Simulation summary

When ZrAl3 (phase not stated) is measured, the work function is 3.31 eV (1400 K, approximate). The (103) surface of ZrAl$_3$ (I4/mmm, No. 139) (outer planes as cut: Al/Al/Al/Zr at depths of 0.0/0.4/0.8/1.2 Å, axes: 4.0 × 4.0 × 17.3 Å) was studied in optB88-vdW//rev-vdW-DF2 (remark: not checked against measurements), where its vacuum work function equals 4.41 eV. Within PBEsol ΔSCF on r2SCAN+rVV10 geometries, an N atom (in C12H33HfN4; bonded to 2 C and Hf; one of 3 alike) of reacted Hf(NEtMe)4 (turned into C12H33HfN4 (with H from the slab, on O)) on (0001) surface of α-quartz (SiO$_2$) with 9.7 geminal silanol groups per nm² (coverage 0.70 × 10¹⁴ cm⁻²) (remark: its lab check passed, but had no case like this; other products may be lower) is found to have a N 1s binding energy (referenced to the vacuum level of the adsorbate-free surface, calibrated to one measured line) of 402.81 eV. Mg (I4/mmm, No. 139) ((101) single crystal, transport along [11$\bar{1}$], fully diffuse surface scattering (p = 0)) was studied in r2SCAN + a Boltzmann size-effect model (remark: in this method it relaxed into a higher symmetry; the lattice has imaginary phonons at 295 K in one or more functionals), where its thin-film resistivity at 295 K and 5 nm thickness equals 10.6 μΩ cm, its thin-film resistivity at 295 K and 10 nm thickness equals 7.12 μΩ cm and its thin-film resistivity at 295 K and 20 nm thickness equals 5.21 μΩ cm. Within HSE06 on r2SCAN geometries, a Zn atom (bonded to 4 O; 2.44 Å from the defect) at interstitial H (charge -1; as a hydroxyl; nearest metals Ga at 2.4 Å, Zn at 2.4 Å, Ga at 2.6 Å, In at 2.8 Å and Zn at 2.9 Å) in amorphous 2:2:1 indium-gallium-zinc oxide (remark: such values missed their lab check; a learned potential made the glass; it may ionize in a larger cell; metals trap two of the electrons, and in HSE06 such forms are almost never as stable as charge +1) is found to have a ⁶⁷Zn NQCC (C_Q) of 18.6 MHz. Within DFT (r2SCAN), substitutional As on the Ga site at the Ga-core 30° Shockley partial in GaAs (F$\bar{4}$3m, No. 216) (Burgers vector 1/6⟨112⟩, line along ⟨110⟩, glide plane (111), core structure: glide set, with its core atoms paired along the line, one defect per 16.0 Å of line) (remark: not checked against measurements; includes the potential of a charged line, which depends on the cell) is found to have a charge transition level ε(+2/+1) at the dislocation core, relative to the bulk VBM of 0.63 eV and a charge transition level ε(+1/0) at the dislocation core, relative to the bulk VBM of 0.84 eV. Within HSE06 on r2SCAN geometries, a Ga atom (bonded to 4 O at 1.82 to 1.91 Å) in amorphous 2:3:1 indium-gallium-zinc oxide (melt-quench model no. 2, without defects) (remark: such values missed their lab check; a learned potential made the glass) is found to have a C_Q (e²qQ/h) of ⁷¹Ga of -19.3 MHz. perovskite-type NaTaO$_3$ (Pnma phase, (001) film biaxially strained by -2%, pseudocubic setting with a ≤ b) was studied in DFT (LDA) (remark: the same calculation in r2SCAN+rVV10 missed its lab check; r2SCAN+rVV10 missed a lab check of how strain shifts anatase's soft mode; the soft mode is very sensitive to the pseudopotentials), where its frequency of the soft mode polarized along a equals 99 cm-1, its soft-mode frequency ω$_s$ in the b direction equals 99 cm-1, its ω$_{soft}$ (E ∥ c) equals 53 cm-1, its fraction of the a-axis ionic permittivity due to the soft mode equals 0.27, its proportion of the ionic dielectric response along b arising from the soft phonon equals 0.27 and its relative contribution of the soft mode to the lattice dielectric constant along c equals 0.81. Ga-substituted 4H-SiC (P63mc, 2.78% of Si atoms replaced, dopant density 1.3×10²¹ cm⁻³) (neutral impurity under periodic boundary conditions, hexagonal-layer site surrounded by 4 C, site-symmetry group 3m, cell held at the undoped r2SCAN lattice, without spin-orbit coupling) was studied in HSE06 on r2SCAN geometries (remark: not checked against measurements; another form is close in energy, and other methods may prefer it), where its ratio of free-hole concentration to dopant concentration equals 1. Fe on C's site in C (Fd-3m) was studied in r2SCAN with HSE06 band edges (remark: such peaks were too low in GaN; this method missed its lab check on levels), where its luminescence band maximum for radiative capture of a hole by the defect with charge -1 equals 3.95 eV. Within r2SCAN ΔSCF on r2SCAN+rVV10 geometries, a C atom (bonded to H and 2 C, and to Mo of the surface; C-C 1.43 to 1.45 Å, C-surface Mo 2.55 Å; one of 3 alike) of intact adsorbed benzene on adsorbate-free Mo (110) facet (coverage 0.89 × 10¹⁴ cm⁻²) (remark: its lab check passed, but had no case like this) is found to have a BE(C 1s) relative to the Fermi edge with single-line experimental calibration of 284.54 eV. Ti(OMe)4 adsorbed on bare RuAl(110) (molecularly adsorbed at 1.00 per nm²) was studied in vdW-DF2 (remark: the same calculation in r2SCAN+rVV10 missed its lab check; counts from the monomer, though the vapour can be largely dimers), where its adsorbate binding energy E$_b$ (more negative = stronger binding) equals -1.63 eV. Within CCSD(T)//ωB97X-D3(BJ), gaseous Si(SH)4 (name: tetrakis(sulfanyl)silane) (remark: not checked against measurements) is found to have a vertical IE of 9.81 eV, an ionization energy (adiabatic) of 9.16 eV, an adiabatic electron affinity (EA_a) of 0.28 eV and a vertical detachment energy (VDE) of the anion of 1.95 eV. The reaction H* + H* → H2(g) (recombinative desorption) at two bonded surface atoms (Ga-H and As-H) on otherwise clean Al0.5Ga0.5As(110) (1.36 nm² cell) was studied in RPBE//r2SCAN+rVV10 (remark: r2SCAN+rVV10 missed its lab check on barriers; a higher saddle may lie on the way; one random arrangement of the alloy), where its activation energy E$_a$ equals 1.27 eV and its reverse activation energy from the adsorbed products equals 1.38 eV. Within DFT (r2SCAN), the (0001) intrinsic stacking fault with ...ABABCBCB... stacking in ZnO (P6$_3$mc, No. 186) (3% compressive strain normal to the plane, including the work done against the constant normal stress) (remark: not checked against measurements) is found to have a planar fault energy of 43.8 mJ/m². An inhibitor layer of butyl(dimethylamino)dimethylsilane (bound by SiMe2(nBu)(NMe2) + H* → SiC6H15* + C2H7N) on amorphous HfO2 with 6.7 OH per nm² (1.19 nm² cell) was studied in r2SCAN+rVV10 (remark: this method missed its lab check on layers' densities and losses; one patch of a glass that a learned potential made), where its full-layer coverage, until sites run out or further molecules gain over 0.7 eV less than the first equals 2.5 molecules per nm². A free-standing 0.66 nm thick (100) film of CoSi (P213) (12 atomic layers, both faces Co/Si-terminated and cut 0.87 Å above the next Co/Si layer, with 5.2 N atoms/nm² adsorbed in an ordered layer on the top face) was studied in DFT (r2SCAN) (remark: magnetic here, unlike the bulk, perhaps spuriously; functionals differ widely on its moments), where its N(E$_F$) per atom of the conductor equals 0.308 states/(eV atom). Within r2SCAN on r2SCAN+rVV10 geometries, the reaction Si-O + NH3 → Si-NH2 + H-O of one molecule with one Si-O bond in a-SiO$_2$ with OH:Si = 1:6 (Si$_{36}$O$_{75}$H$_6$ cell) (scission of one 1.62 Å bond chosen for its low-energy product, with 4 O around the attacked silicon and 2 Si subtending 152° at the leaving oxygen) (remark: not checked against measurements; the glass is a bond-switching model) is found to have an initial-state energy (molecule next to the bond) referenced to the free gas and the bare glass of -0.60 eV. Within RPBE on rescaled rev-vdW-DF2 geometries, Mg-substituted TaSi$_2$(10$\bar{1}$2) (Si-terminated, one Si → Mg, site depth 4.2 Å) (remark: the same calculation in rev-vdW-DF2 missed its lab check on pure metals) is found to have a substitutional energy of Mg at the Si site (μ_Mg and μ_Si from the pure solids) of 1.57 eV. Within RPBE on rescaled rev-vdW-DF2 geometries, B absorbed interstitially just beneath the NiAl(110) surface with Al/Ni termination (B coverage of 1.4 atoms/nm², most favorable site 2.15 to 4.3 Å beneath the surface) (remark: the same calculation in rev-vdW-DF2 missed its lab check on pure metals; a whole plane shifted sideways, so it may depend on the slab's size) is found to have a B absorption energy E$_{abs}$ referenced to gas-phase BH$_3$ − 3/2 H$_2$ (negative values are exothermic) of 1.45 eV and an energy referenced to boron adsorbed on the surface of 1.57 eV. Within a collision-limit estimate on CCSD(T)//PBE0-D3(BJ), the gas-phase reaction AlMe2(OEt) → AlMe2 + OEt (remark: not checked against measurements) is found to have an upper limit of log10 k∞ (k∞ in s⁻¹) at 200 °C of -35.6, an upper limit of log10 k∞ (k∞ in s⁻¹) at 300 °C of -26.1 and an upper limit of log10 k∞ (k∞ in s⁻¹) at 400 °C of -19.3. A Mo atom (in Cl4Mo; bonded to 4 Cl, and to 3 O of the surface) of the adsorbed product of the step MoCl5 → MoCl4* + Cl* on clean α-Al$_2$O$_3$(0001) (coverage 0.73 × 10¹⁴ cm⁻²) was studied in r2SCAN on r2SCAN+rVV10 geometries (remark: the product may have lower forms; less sure, as electrons probably drifted into a level that the hole pulls down), where its Bader charge of Mo with the core hole (hole charge included) equals 1.88 e, its site-resolved Mo spin moment after core-hole creation equals 0.83 μ_B and its core-hole-induced increase in the adsorbate's Bader electron count (overestimates CT) equals 0.64. the gas-phase reaction SnH3(NEt2) → SnH3(NHEt) + C2H4 was studied in PBE0-D3(BJ), where its magnitude of the imaginary vibrational frequency at the first-order saddle point equals 1090 cm-1, its interatomic distance between carbon and hydrogen in the transition state, for the bond that breaks equals 1.694 Å, its interatomic distance between nitrogen and carbon in the transition state, for the bond that breaks equals 1.561 Å and its forming N-H bond length in the transition state equals 1.150 Å. Within r2SCAN+rVV10, wurtzite AlN co-doped with Hf on 2.08% of cation sites and C on 2.08% of anion sites (0 GPa, Al$_{47}$HfCN$_{47}$ quasirandom supercell, single configuration) (remark: this method missed its lab check) is found to have an ordinary component of the high-frequency dielectric tensor, E ⊥ c of 4.31 and a high-frequency dielectric constant parallel to the c axis of 4.54. An O atom (bonded to 1 In and 2 Ga; 3.90 Å from the defect) at an O vacancy (charge +2; the missing O was bonded to 1 In and 2 Ga; nearest metals In at 1.9 Å, Ga at 2.0 Å, Ga at 2.1 Å, In at 3.3 Å and In at 3.4 Å) in amorphous indium-gallium oxide (1:2 In:Ga) was studied in LAK on r2SCAN geometries (remark: such values missed their lab check; a learned potential made the glass; includes a lasting rearrangement of the glass), where its C_Q (e²qQ/h) of ¹⁷O equals 5.47 MHz. An In atom (neighbours O at 2.11, 2.13, 2.14, 2.22 and 2.27 Å; H at 1.98 Å; nearest metal Zn at 3.15 Å; 1.98 Å from the defect) at interstitial H (charge 0; as H on metal; nearest metals Zn at 1.7 Å, In at 2.0 Å, Zn at 2.7 Å, In at 2.8 Å and Zn at 3.2 Å) in amorphous In-Ga-Zn oxide (In:Ga:Zn = 1:1:4) was studied in HSE06 on r2SCAN geometries (remark: a learned potential made the glass; the structure isn't a minimum in HSE06; this method's Ga and In couplings were 30 to 70% too small in two measured radicals; the isotropic part lacks core polarization; this form is never the stable one in HSE06), where its ¹¹⁵In Fermi contact hyperfine coupling equals -368 MHz, its smallest-magnitude principal value of the ¹¹⁵In hyperfine tensor equals -339 MHz, its principal value of A(¹¹⁵In) with the second-largest magnitude equals -381 MHz and its principal ¹¹⁵In hyperfine coupling constant of greatest magnitude equals -384 MHz. Within DD-PBE0 + transition-state theory with r2SCAN prefactors, H interstitial in an amorphous In-Zn mixed oxide (In:Zn = 2:1 by moles of metal) (168-atom supercell, sample 7) (remark: a learned potential made the glass; the activation energy is too high, to judge by measurements) is found to have an activation energy for defect diffusion (charge +1, 100–400 °C) of 1.21 eV and a log10 of the diffusion pre-exponential factor D$_0$ in cm²/s, charge state +1, 100 to 400 °C of -1.8. MgCp2 adsorbed on bare Co(0001) (coverage 1.19 per nm², intact) was studied in r2SCAN+rVV10 (remark: this method missed its lab check; partly dissociated, with a bond stretched by over 18%; at best metastable, as a reacted form is lower in r2SCAN+rVV10), where its adsorbate binding energy E$_b$ (more negative = stronger binding) equals -1.57 eV. Within rev-vdW-DF2, the reaction NbCp2* → Nb(Cp)* + (Cp)* on Si-terminated NbSi2(10-12) (remark: this method missed its lab check) is found to have an E$_a$ from the adsorbed reactant of 0.17 eV. A vacancy of As in cubic BAs (F-43m) (in its lowest form at each charge) was studied in DFT (r2SCAN) (remark: the same atoms are lower as another defect; the spin is unsure; not checked against measurements), where its relaxation volume ΔV$_{rel}$ of the -1 charge state, Fermi energy at the valence band edge equals -2.5 Å3, its relaxation volume ΔV$_{rel}$ of the -1 charge state, Fermi energy at the conduction band edge equals -1.4 Å3, its lowest (most negative or least positive) strain derivative of the formation energy among defect orientations, (001) biaxial tension, charge state -1, Fermi level at the valence band maximum equals -8 meV/%, its (dE_f/dε_∥)_max over orientations, (001) biaxial strain, tension positive, q = -1, E$_F$ = E$_{VBM}$ equals 55 meV/%, its minimum ∂E$_{form}$/∂ε over orientations, uniaxial tension along [110] with lateral relaxation, charge state -1, Fermi level at E$_v$ equals -4 meV/% and its maximum strain derivative of the defect formation energy over orientations, uniaxial tension along [110], charge state -1, Fermi level at the VBM equals 27 meV/%. Si-Si bond scission (Si cluster model: SiH$_2$(SiH$_3$)-SiH$_3$, etchant: 2 × HF, solvent: water) (3 extra explicit H2O, [preassociated etchant] = 1 M, direct route, no adduct) was studied in DLPNO-CCSD(T)/CBS//B3LYP-D4 plus ωB97M-V/SMD solvation (remark: this method missed its lab check), where its G$_{rel}$ of the reactant complex (RC) at 25 °C, with the infinitely separated reactants set to zero equals 33.5 kJ mol⁻¹, its free energy of activation (ΔG‡) measured from the separate reactants for Si-Si bond rupture accompanied by Si-F bond formation and 5 hydrogen transfers at 25 °C equals 136.9 kJ mol⁻¹ and its ΔG$_{PC}$ relative to isolated reactants (T = 25 °C) equals -42.1 kJ mol⁻¹. O interstitial in an amorphous In-Zn mixed oxide (In:Zn = 5:1 by moles of metal) (site geometry at q = 0: peroxide, O(1)–In 2.11, 2.27 Å, O(2)–Zn 2.15 Å, O(2)–In 2.23, 2.23 Å) was studied in DFT (r2SCAN) (remark: a learned potential made the glass; not checked against measurements, and a related check on crystals missed; a single hole may be bound too weakly; one site in one model), where its (1-/0) thermodynamic transition level below the conduction band edge equals 0.12 eV, its (2-/1-) thermodynamic transition level below the conduction band edge equals 0.38 eV, its (1-/0) thermodynamic transition level above the valence band edge equals 0.78 eV and its (2-/1-) thermodynamic transition level above the valence band edge equals 0.51 eV. The reaction [C2H3O2]* + Ru(C6H6)(chd) → [C2H3O2]Ru(C6H6)* + chd (Ru(C6H6)(chd) = (benzene)(1,3-cyclohexadiene)ruthenium) at a full inhibitor layer of acetic acid (bound by AcOH + NH2* → C2H3O2* + NH3; 4.3 per nm²) on amorphous Si$_3$N$_4$ surface with 4.3 NH$_2$ nm⁻² and 4.3 NH nm⁻² (cell footprint 1.16 nm²) was studied in r2SCAN+rVV10 (remark: not checked against measurements; its edge-sharing tetrahedra may be unusually reactive; one patch of a glass that a learned potential made; the slab has a lower form), where its reaction energy from the separated reactants to the separated products equals 1.47 eV.